DFT results

With SCAN, we obtain for tetragonal LaAuSb₂ (P4/nmm) (remark: doubtful: it includes the strain energy of another functional's geometry) a formation enthalpy of -0.88 eV/atom. With LDA, we obtain for orthorhombic Ga₃PSb₂ (C222₁) a formation enthalpy of -0.21 eV/atom. With r2SCAN, we obtain for cubic FeIrPt₂ (Fm3̄m) (remark: doubtful: it includes the strain energy of another functional's geometry) a formation enthalpy of 0.14 eV/atom. Calculations on monoclinic HfSnO₄ (P2₁/m) (P21/m configuration, 60% heteroatomic pairs) with PBE (remark: doubtful: it includes the strain energy of another functional's geometry) yield a formation enthalpy of -2.42 eV/atom. With PBE+U, we obtain for tetragonal EuLaNiGa₇ (P4mm) a formation enthalpy of -0.52 eV/atom. With LAK, we obtain for rhombohedral AlBN₂ (R32) (remark: doubtful: it includes the strain energy of another functional's geometry) a formation enthalpy of -1.04 eV/atom. With LDA, we obtain for monoclinic In₆As₅Sb (Pm) (remark: doubtful: it includes the strain energy of another functional's geometry) a formation enthalpy of -0.17 eV/atom. Calculations on tetragonal tantala (Ta₂O₅) (I4/mmm) with PBE (remark: doubtful: it includes the strain energy of another functional's geometry) yield a formation enthalpy of -2.69 eV/atom. Measurements on Ta2O5 (phase not stated) find a formation enthalpy of -2091.6 kJ/mol (298 K). Calculations on rhombohedral Tl₄C₃ (R3̄m) with LDA yield a formation enthalpy of 1.59 eV/atom. With MACE-MPA-0 (machine-learned potential), we obtain for monoclinic Pt₂Ni₂SiGe₃ (Pm) a formation enthalpy of -0.44 eV/atom. With PET-MAD-S 1.6 (machine-learned potential), we obtain for tetragonal CdSnS₂ (I4/mcm) a formation enthalpy of -0.13 eV/atom. Calculations on orthorhombic GaSc₂Al₃N₆ (Amm2) with PET-OMAD-S+D3(BJ) (machine-learned potential) yield a formation enthalpy of -1.44 eV/atom.